Simulation summary

WMoO6 (Pmn21)
functional: rVV10
remark: without LO-TO splitting
highest Γ-point phonon frequency: 1011 1/cm